DFT results

Calculations on a surface Al atom (bonded to 3 N and F; 1.8 Å below the adsorbate-free surface's top heavy atom) beside intact adsorbed ZrCl4 on AlN(0001) with 75% F coverage relative to the top-layer Al sites (coverage = 1.00/nm2) with r²SCAN ΔSCF on r²SCAN+rVV10 geometries (remark: its lab check passed, but had no case like this; the slab has an unscreened polarization field; the slab's own field lowers the top's lines by roughly 0.55 eV against the substrate's; a bond of the surface opens) yield an Al 2p3/2 BE shift from the substrate signal of 0.83 eV and an Al 2p3/2 initial-state shift vs. the substrate line of 0.56 eV.